SiH(CH3)2(a) → Si(CH3)2(a) + H(a) on the Mo(110) facet | rev-vdW-DF2 (remark: this method missed its lab check) | transition-state energy relative to the adsorbed reactant: 0.14 eV
the reaction CCCHCC* → CCHCC* + C* on Ru(10-11) | optB88-vdW//rev-vdW-DF2 (remark: the same calculation in rev-vdW-DF2 missed its lab check) | transition-state energy relative to the adsorbed reactant: 0.97 eV
SiH2F(a) → SiHF(a) + H(a) on the Rh(211) facet | r²SCAN+rVV10//rev-vdW-DF2 (remark: the same calculation in rev-vdW-DF2 missed its lab check; a bond is so stretched that an adsorbate may be little more than its pieces; the slab's lower magnetic state isn't used) | transition-state energy relative to the adsorbed reactant: 0.01 eV
CHCHCHCCHCHO(a) → CHCHCHCCHCO(a) + H(a) on the Ir(111) facet | optB88-vdW//rev-vdW-DF2 (remark: the same calculation in rev-vdW-DF2 missed its lab check) | transition-state energy relative to the adsorbed reactant: 0.28 eV